When Sb3AlNAs3 (space group Cm) (+3% biaxial strain in the (001) plane, other dimensions held) is calculated with r²SCAN (remark: doubtful: it relaxed to a cell whose proportions differ from the given one's by over 8%), the theoretical smallest direct gap is 0.460 eV. We ran GGA-PBEsol on ordered Sc0.75Al0.25N (space group Pm-3m) (at 8 GPa) and found that its theoretical smallest direct gap is 0.214 eV.